Simulation summary

[HSE06 on r2SCAN geometries] amorphous Ga-Zn-O with Ga:Zn = 1:5, O atom (bonded to 1 Ga and 3 Zn; 2.64 Å from the defect) at an O vacancy (charge +2; the missing O was bonded to 4 Zn; nearest metals Zn at 2.1 Å, Zn at 2.4 Å, Zn at 2.5 Å, Zn at 2.5 Å and Zn at 3.0 Å) (remark: such values missed their lab check; a learned potential made the glass): ¹⁷O NMR quadrupolar coupling parameter C_Q = -0.72 MHz
[r2SCAN+rVV10] hydroxylated (101) face of α-cristobalite SiO2 with 4.9 OH nm⁻² present as single silanols, band of the bend of OH bonded to Si (mixed with the C-C stretch of CH3 bonded to C; rock of CH3 bonded to C; 2 modes per cell) at the reacting site after the step O-SiMe3* + AlMe2(OiPr) → O-AlMe(OiPr)* + SiMe4 (earlier: SiMe3(NMe2) binds at O-H and loses NMe2 as HNMe2), lateral cell size 1.6 nm² (remark: such values missed their lab check in r2SCAN+rVV10; the product may have lower forms): intensity-weighted centroid of the harmonic frequencies = 1155 1/cm, harmonic wavenumber after deuteration (H → D) = 880 1/cm